Computed values

With optB86b-vdW, we obtain for YHfZr2 (space group Cmmm) a density of states within about 0.2 eV of the Fermi level of 1.478 states/eV per atom and a mean Fermi velocity of 3.865 10⁵ m/s.